1. Ir3Ni, (100) slab, around 8 Å in thickness: LDA density of states within about 0.2 eV of the Fermi level 1.587 states/eV per atom
2. Pt4In, (100) film, about 9 Å thick ({310} on the underlying cubic axes), with Ir for the outermost Pt: r²SCAN density of states within about 0.2 eV of the Fermi level 1.139 states/eV per atom
3. AgAl3 (P4/nmm), (110)-oriented surface, t_film = 10.2 Å: PBEsol density of states within about 0.2 eV of the Fermi level 0.492 states/eV per atom
4. IrInO4 (P2/c), (001)-oriented surface, t_film = 10.6 Å: PBEsol density of states within about 0.2 eV of the Fermi level 0.713 states/eV per atom
5. PtPd3Bi8 (R-3), (0001)-oriented surface, t_film = 11.7 Å: optB86b-vdW density of states within about 0.2 eV of the Fermi level 0.468 states/eV per atom
6. Sc4IrCu2Zn (R-3m), (10-10)-oriented surface, t_film = 5.3 Å: N12 density of states within about 0.2 eV of the Fermi level 0.959 states/eV per atom
7. Hf4InSn (P4/mcc), (101)-oriented surface, t_film = 6.5 Å: r²SCAN density of states within about 0.2 eV of the Fermi level 0.908 states/eV per atom
8. IrPt2, (10-10) slab, ~12 Å thick ({211} of the parent cubic lattice), outermost Pt replaced by Ag: HSE06 density of states within about 0.2 eV of the Fermi level 0.778 states/eV per atom
9. NiAu4Zn3 (P4/mmm), (110)-oriented surface, t_film = 8.8 Å: HSE06 (remark: doubtful) density of states within about 0.2 eV of the Fermi level 0.268 states/eV per atom
10. Ca2Ag, (10-10) slab, thickness ~7 Å, Mg replacing the outermost Ca atoms: SCAN+rVV10 density of states within about 0.2 eV of the Fermi level 0.703 states/eV per atom
11. Ti2Ta, (10-11) film, about 9 Å thick, with Sc for the outermost Ti: PBEsol density of states within about 0.2 eV of the Fermi level 1.460 states/eV per atom
12. Cr2FeAl (F-43m), (110)-oriented surface, t_film = 6.0 Å: PBEsol (remark: doubtful) density of states within about 0.2 eV of the Fermi level 0.959 states/eV per atom, spin polarisation near the Fermi level -15.60 %, largest spin moment on one atom 2.505 μB
13. MnP-type NiSi (Pnma), (001) surface, 13.8 Å film: HSE06 density of states within about 0.2 eV of the Fermi level 0.256 states/eV per atom
14. CoCuIn3 (P3m1), (11-20) surface, 8.8 Å film: vdW-DF3-opt1 density of states within about 0.2 eV of the Fermi level 0.561 states/eV per atom
15. Co5Ga4Al (P4/mmm), (110) surface, 8.0 Å film: HSEsol density of states within about 0.2 eV of the Fermi level 0.385 states/eV per atom
16. Sr2Cu3Al6, (10-10) slab, slab thickness of about 13 Å, indexed in the ordered cell, Cu atoms nearest the surface replaced with Ag: HSE06 (remark: doubtful) density of states within about 0.2 eV of the Fermi level 0.285 states/eV per atom